DFT results

tetragonal MgP₂ (P4₃2₁2), carbon incorporated on the phosphorus sublattice (CP), 8b position, fractional coordinates 0.02, 0.02, 0.63 by r2SCAN with HSE06 band edges → emission width at 300 K (electron capture at charge 0) 0.34 eV
orthorhombic hafnium dioxide (Pca2₁), carbon interstitial defect (Cᵢ) by r2SCAN with HSE06 band edges → emission width at 300 K (hole capture at charge +1) 0.86 eV